First-principles data

(1 0 1)-oriented orthorhombic YPdAl surface, outermost layer YPd, subsurface Y; DFT (r2SCAN); mean in-plane tensile surface stress 1.8 N/m
beta-silicon nitride, vacancy–hafnium complex (V$_\text{Si}$–Hf$_\text{Si}$); hybrid DFT (HSE06) (remark: Hf_Si–v_Si(-4) may not be converged; Hf_Si–v_Si can rearrange into a lower defect); metastable (−3/−4) defect level above the top of the valence band 2.58 eV; metastable (−3/−4) defect level below the bottom of the conduction band 3.20 eV